First-principles data

DFT-PBE predicts that Heusler AlZrCu<sub>2</sub> has a theoretical band gap of 0.00 eV.

hybrid DFT (HSE06) gives Cd2BeTe3 (space group Imm2) a theoretical band gap of 2.06 eV.

hybrid DFT (HSE06) gives Cs<sub>3</sub>Sb<sub>2</sub>I<sub>9</sub> (space group P-3m1) a theoretical band gap of 1.83 eV. Experiment gives it a band gap of 2.05 eV (layered perovskite).

DFT (r2SCAN) gives AgSr<sub>2</sub>O<sub>2</sub>Cl (space group R-3m) a theoretical band gap of 3.28 eV.

DFT-PBEsol predicts that Ca2AsBr (space group I41/amd) has a theoretical band gap of 1.18 eV.

hybrid DFT (HSE06) gives NaRbS (space group P4/nmm) a theoretical band gap of 3.46 eV.

HSE06+D3 gives GaBe<sub>2</sub>CuTe<sub>4</sub> (space group I-42m) a theoretical band gap of 1.53 eV.

DFT (r2SCAN) gives Zn<sub>2</sub>Na<sub>2</sub>O<sub>3</sub> (space group P2<sub>1</sub>/c) a theoretical band gap of 1.57 eV.